First-principles data

TiCrAs2 (titanium chromium arsenide) (space group Pmc21, No. 26)
functional: PBEsol
mean atomic volume: 16.0 A^3/atom

Br2GaI (space group C2/m, No. 12)
functional: rev-vdW-DF2
G_VRH: 8.99 GPa
Young's modulus (Voigt–Reuss–Hill average): 23.14 GPa
Poisson's ratio (Hill): 0.287

C10H10Br4N2Pt (space group C2/m, No. 12)
functional: HSE06+D3
calculated E_g (direct): 1.778 eV

CoPd3Au2Sn8 (space group Pm)
functional: PET-OMat-S (machine-learned potential)
mean atomic volume: 22.0 A^3/atom